First-principles data

## amorphous InGaZnO4 with a low mass density of 4.75 g cm⁻³, O atom (bonded to 1 In and 2 Ga; 2.25 Å from the defect) at interstitial H (charge -1; as H on metal; nearest metals Ga at 1.6 Å, Ga at 2.0 Å, Ga at 2.8 Å, Zn at 3.3 Å and In at 3.4 Å)
r2SCAN results
remark: such values missed their lab check; a learned potential made the glass; usually not the lowest form at this charge
¹⁷O quadrupolar coupling constant C_Q: -5.37 MHz
quadrupolar asymmetry parameter η_Q: 0.66